First-principles data

According to harmonic transition-state theory on rev-vdW-DF2, SiHI3(ads) → SiI3(ads) + H(ads) on NiSi(111) with mixed Ni/Si termination (remark: this method missed its lab check on barriers; further bonds break past the saddle) has a log10 of the forward rate constant in s⁻¹ at 200 °C of 11.8, a log10 of the forward rate constant in s⁻¹ at 300 °C of 11.9, a log10 of the forward rate constant in s⁻¹ at 400 °C of 12.0, a log10 of the reverse rate constant in s⁻¹ at 300 °C, per site at unit coverages of -1.1 and a log10 of the reactive sticking coefficient at 300 °C of 0.0.

According to LDA on r²SCAN+rVV10 geometries, a T-phase (P42/nmc) Hf0.5Zr0.5O2 (112) film with 8 layers of metal ions and vacuum on both sides (3 NH-for-O substitution(s) per 37 Å² surface cell on each side, layer-by-layer Hf/Zr ordering, indices of the 3.6 × 3.6 × 5.2 Å bulk cell) (remark: not checked against measurements; sensitive to the arrangement of H) has a size of the vacuum-level shift from one face to the other of 0.01 eV.

According to ωB97X-D3(BJ), gaseous TeOCl⁺ (singlet, cation of: chlorooxotellurium) has a harm. freq. (mode 1/3, ascending) of 230 cm^-1, a harm. freq. (mode 2/3, ascending) of 462 cm^-1 and a harm. freq. (mode 3/3, ascending) of 996 cm^-1.

At the r2SCAN level, the 15 non-hydroxyl O atoms (those within 4 Å of the defect) at interstitial H (charge +1; as a hydroxyl; nearest metals Ga at 2.3 Å, Ga at 2.5 Å, Ga at 2.6 Å, In at 2.7 Å and In at 3.5 Å) in In-Ga-Zn oxide (amorphous, 2:2:1 metal atomic ratio) (remark: not checked against measurements; a learned potential made the glass; includes a lasting rearrangement of the glass; without the cell's charged background, about 0.2 eV higher per unit of positive charge) shows an average defect-induced change in the initial-state O 1s binding energy of the same atoms of 0.07 eV.

At the harmonic transition-state theory on rev-vdW-DF2 level, the reaction Hf(N(CH3)2)2(NH3)* → Hf(N(CH3)2)(NH3)* + N(CH3)2* on Hf/N-terminated HfN(100) (remark: this method missed its lab check on barriers; the program warned about an electronic state) shows a log10 of the forward rate constant in s⁻¹ at 200 °C of -1.5, a log10 of the forward rate constant in s⁻¹ at 300 °C of 1.0 and a log10 of the forward rate constant in s⁻¹ at 400 °C of 2.8.

At the HSE06-D3(BJ)//r²SCAN+rVV10 with a CCSD(T) cluster correction level, the etch step (*O)3SiH + HF(g) + HF(g) → (*O)3SiF + HF(g) + H2(g) (HF replacing H, with a second HF as the proton's relay) on α-cristobalite SiO2(101) with 4.9 Si-H per nm² (A_cell = 1.63 nm²) (remark: not checked against measurements) shows a total binding energy of the two coadsorbed reactants relative to the free molecules and surface (negative if bound) of -0.58 eV, a reaction energy from separated reactants to separated products of -1.44 eV, an adsorbed product complex energy with respect to the isolated reactants of -1.73 eV and a ΔE for desorbing both volatile reaction products of 0.29 eV.

According to DD-PBE0 on HSE06 geometries, a nearest-neighbor H_i–O_i pair in InGaZnO4 in No. 10 (Ga and Zn ordered in rows, charge 0, spin 1/2, about C1 symmetry, nucleus: Ga with 5 O at 1.84 to 2.17 Å, 3.58 Å from the atom with the most spin) (remark: this charge is never the stable one) has an e²qQ/h for ⁶⁹Ga of 13.0 MHz and a spin-up minus spin-down electron count in the atom's Voronoi cell of 0.001 electrons.

At the rev-vdW-DF2 level, the Ru adatom on C-precovered Ru(0001) (3.9 C/nm²) (slab cell with a surface area of 1.02 nm²) (remark: the search may have missed a lower arrangement of the layer) shows a Bader net charge Q_ads of 0.25 e, an adsorption-induced work function shift Δφ of -0.65 eV and a highest harmonic vibrational frequency of the adsorbate of 245 cm^-1.

At the scalar-relativistic r²SCAN level, an isolated pair of neutral Na and Hg atoms (lowest electronic state found, spin-unrestricted) shows an expectation value of the total spin-squared operator S² at r = 0.25 Å of 3.75, an expectation value of the total spin-squared operator S² at r = 0.3 Å of 3.75, an expectation value of the total spin-squared operator S² at r = 0.35 Å of 3.76, an expectation value of the total spin-squared operator S² at r = 0.4 Å of 3.76, an expectation value of the total spin-squared operator S² at r = 0.45 Å of 3.76 and an expectation value of the total spin-squared operator S² at r = 0.5 Å of 3.76.

At the PBE0-D3(BJ) level, the gas-phase reaction SnH2(NHMe2) → SnH2 + HNMe2 shows an interatomic distance from tin to the nitrogen atom of the leaving ligand in the reactant of 2.358 Å, a summed Wiberg-Mayer bond order to the departing ligand of 0.44, a relaxed force constant of the dissociating bond of 87 N/m, a QTAIM charge of the leaving ligand in the reactant of 0.11 e and a vertical electronic dissociation energy (unrelaxed fragments) of 119 kJ mol⁻¹.

According to LDA, Ba-doped polar orthorhombic Hf0.5Zr0.5O2 (Pca2₁) with Ba on 3.12% of cation sites and charge-compensating vacancies on 1.56% of O sites (film orientation (001), +2% biaxial strain, Zr16Hf15BaO63 simulation cell, one quasi-random structure) (remark: not checked against measurements) has a mean strain-clamped static permittivity, electronic plus ionic of 25.4, an ε⊥ (static, normal to the film plane, fixed strain) of 25.9, a mean optical dielectric constant of 5.30, a static dielectric constant for E ∥ a (long axis), clamped cell of 22.2, an ε22(0), electronic plus ionic, at fixed strain of 28.0 and a static relative permittivity εr along the polar c-axis at constant strain of 25.9.

At the B2GP-PLYP-D3(BJ)//ωB97X-D3(BJ) level, the gas-phase dissociative ionization e⁻ + InMe(OH)2 → In(OH)2 + CH3⁺ + 2 e⁻ (remark: not checked against measurements) shows a 0 K thermochemical threshold energy of 12.37 eV.

According to ωB97M-V/SMD//B3LYP-D4 with no outer waters and a literature proton hydration energy, the proton dissociation step [Mn(H2O)6]^2+ <=> [Mn(OH)(H2O)5]^+ + H^+ in water (remark: this method missed its lab check; the method's mean absolute error on like measurements is 4.1 log units) has an ionisation constant pKa at 25 °C of 8.3 and a standard Gibbs free energy of reaction at 25 °C of 47.2 kJ mol⁻¹.

At the r²SCAN+rVV10 level, a surface W atom (bonded to 10 W, and to 2 O of the adsorbate; 0.1 Å above the adsorbate-free surface's top heavy atom) beside reacted RuO4 (split into Ru (on W) and 4 × O (on W)) on bare W(110) (coverage 0.88 per nm²) (remark: other products may be lower) shows a shortest W-W bond distance of 2.67 Å, a max. W-W bond distance of 3.19 Å, a length of the shortest tungsten–oxygen bond to the adsorbate of 2.05 Å and a max. W-O bond length (substrate-adsorbate) of 2.09 Å.

At the r²SCAN + T-matrix and Boltzmann transport level, a vacancy on Al's site in zinc-blende AlAs in No. 216 (defects of charge -3 at 1 × 10²⁰ cm⁻³, no scattering by free electrons or holes) (remark: this method missed its lab check on dopants that give free carriers; the defect's scattering is probably a little low; the change in the bonds probably reaches beyond the atoms calculated; a lower structure may have been missed; this charge state may not be the stable one) shows a lattice thermal conductivity at 300 K with a boundary scattering length of 20 nm of 6.13 W/(m·K), a lattice thermal conductivity at 300 K with a boundary scattering length of 100 nm of 11.4 W/(m·K) and a lattice thermal conductivity at 300 K with a boundary scattering length of 1000 nm of 19.2 W/(m·K).

According to optB88-vdW//r²SCAN+rVV10, the reaction Hf(NMe2)4 → C8H23HfN4* + H* (by C-H scission; Hf(NMe2)4 = tetrakis(dimethylamido)hafnium) at a full inhibitor layer of CF3COOH (bound by CF3COOH → C2O2F3* + ½ H2; 6.1 per nm²) on pristine Cu(111) (in-plane cell area 1.48 nm²) (remark: not checked against measurements; a product has no bond to the surface, and might desorb; a surface atom is drawn up, over an unknown barrier; the inhibitors move aside, over an unknown barrier) has a ΔEr for forming the adsorbed products from the non-interacting reactants of -0.38 eV.

According to rev-vdW-DF2, the reaction Mo(C6H6)(CO)3* + O* → Mo(CO)3* + cyclo[CH(O)CHCHCHCHCH]* on Mo(110) (remark: this method missed its lab check; only an estimate, as no saddle converged) has an activation energy Ea (reference: reactants adsorbed separately) of 3.38 eV.

According to r2SCAN, an O atom (bonded to 3 In and 1 Ga; 3.60 Å from the defect) at an O vacancy holding two H (charge +2; as one H on metal and a hydroxyl; the missing O was bonded to 1 In and 2 Ga; nearest metals In at 2.0 Å, Ga at 2.2 Å, Ga at 2.2 Å, Ga at 3.2 Å and In at 3.3 Å) in In-Ga-O in the amorphous phase (In:Ga at. ratio 1:1) (remark: not checked against measurements; a learned potential made the glass; the structure isn't a minimum in HSE06; without the cell's charged background, about 0.2 eV higher per unit of positive charge; with the core hole its sign may differ) has an O 1s BE shift (initial state only) vs. mean O BE of the defect-free film of 0.64 eV and a ΔEB(O 1s, initial state) with respect to the same site in the defect-free cell of 0.06 eV.

At the ωB97M-V//ωB97X-D3(BJ) level, the reactant complex of the gas-phase abstraction Ru(CH2CHCHCH2)(PhEt) + OH → Ru(cyclo[C(CH2CH2)CHCHCHCHCH])(CH2CHCHCH2) + H2O (doublet; PhEt: ethylbenzene) (remark: not checked against measurements) shows an enthalpy relative to the separated reactants at 298 K of -137.9 kJ mol⁻¹.

According to PBEsol, Chevrel phase LiMo6Se8 in No. 148 (crystal structure from r2SCAN) has a specific Sharvin conductance, (0001) plane of 0.166 ×10¹⁵ S/m², a specific Sharvin conductance, (10-10) plane of 0.186 ×10¹⁵ S/m², a specific Sharvin conductance, (11-20) plane of 0.179 ×10¹⁵ S/m² and a specific Sharvin conductance, (10-11) plane of 0.176 ×10¹⁵ S/m².

At the r2SCAN level, Y on Al's site next to interstitial H in α-Al2O3 in R-3c (charge -1, C3 symmetry, atom: the defect's H, with 1 Al and 1 Y as neighbours) shows an on-site IFC along the stiffest principal axis (rest of the lattice fixed) of 22.3 eV/Å², an on-site IFC (intermediate axis, other atoms fixed) of 5.02 eV/Å², a smallest eigenvalue of the on-site force-constant matrix with all other atoms held fixed of 5.00 eV/Å² and an EZP(H) − EZP(D) in the harmonic approximation of 85 meV.

At the r2SCAN level, interstitial P in wurtzite BeO in P63mc (in the lowest form on its migration path) (remark: a rival form or path lies close; not checked against measurements) shows a lowest diagonal component of the elastic dipole tensor in its principal axes, for charge state -1 and a Fermi level at the valence band edge (positive if it swells the crystal) of 24.0 eV, an intermediate principal component of the defect elastic dipole in charge state -1, Fermi energy at the valence-band maximum, positive for a defect that expands the host of 41.2 eV and a P_max(q = -1, EF = E_VBM), largest eigenvalue of the elastic dipole tensor (positive = expansion) of 41.4 eV.

According to LDA, polar orthorhombic (Pca21) Hf0.5Zr0.5O2 with Al on 12.5% of the cation sites and Ta on 12.5% of the cation sites (stress-free, one quasi-random Hf12Zr12Al4Ta4O64 cell) (remark: not checked against measurements) has a calculated electronic band gap (counting any defect levels) of 3.5 eV.

According to HSE06 on r²SCAN geometries, an O atom (bonded to 1 In and 2 Ga; 1.32 Å from the defect) at interstitial H (charge -1; as a hydroxyl; nearest metals Ga at 2.5 Å, Ga at 2.5 Å, In at 2.5 Å, In at 2.6 Å and In at 2.7 Å) in In-Ga-O in the amorphous phase (In:Ga at. ratio 3:1) (remark: such values missed their lab check; a learned potential made the glass; metals trap two of the electrons, and in HSE06 such forms are almost never as stable as charge +1) has a ¹⁷O NMR quadrupolar coupling parameter C_Q of -3.56 MHz.